Simulation summary

According to ωB97X-D3(BJ), the pre-reaction complex of the gas-phase protolysis Ta(NH₂)₂I₃ + NH₃ → Ta(NH₂)₃I₂ + HI (singlet spin state) has a H–I distance (bond formed in the reaction) of 3.02 Å and a Mayer bond order of the H–I bond formed in the reaction of 0.00.
At the ωB97X-D3(BJ) level, the transition state of the gas-phase protolysis MoO2I2 + (CH3)3CNH2 → MoO2((CH3)3CNH)I + HI (along the singlet reaction coordinate) shows a r_H–I (forming bond) of 1.86 Å and a Mayer bond order between the bond-forming H and I atoms of 0.72.